First-principles data

crystal  symmetry  case  functional  remark  result  measured
Ta2Ni2GeSi  Pmc21  -  SevenNet-0 (machine-learned potential)  -  lowest zone-center optical phonon frequency (negative if imaginary) 70.38 cm^-1  -
trigonal Li2TiN2 (lithium titanium nitride)  P-3m1, no. 164  point defect H(i)^×, supercell of 45 atoms  PBEsol  -  calculated energy of the lowest unoccupied state relative to the highest occupied state 0.000 eV  -
(0 1 0)-oriented orthorhombic intermetallic Rh3Zn2Al surface  Cmmm, no. 65  6.3 Å thick  PBEsol  -  surface energy σ 2.2 J/m2  -
orthorhombic Ag2CdGeS2Se2  Fmm2, no. 42  -  r2SCAN  -  calculated Eg 0.5 eV  -
(10-10)-oriented trigonal intermetallic RuRh2Ga3 surface  P-3m1, no. 164  3.7 Å thick  HSE06  -  DOS near EF (about ±0.2 eV) 0.407 states/eV per atom  -
HgSnBi2  Fm-3m  -  HSE06  -  DOS near EF (about ±0.4 eV) 0.573 states/eV per atom  -
trigonal intermetallic Mg6IrPd2  P-3m1, no. 164  point defect V(Pd)^×, 36 atoms per supercell, pure elements as reference  MS0  doubtful: it includes the strain energy of another functional's geometry  formation energy 2.2 eV  -
(1 1 0)-oriented tetragonal cadmium fluoride surface  P4_2/mnm, no. 136  14.5 Å thick  HSEsol+SOC  -  IP 9.5 eV  CdF2 (Fm-3m): ionisation energy 11.7 eV (photoemission threshold, Ar-sputtered and annealed surface, UPS)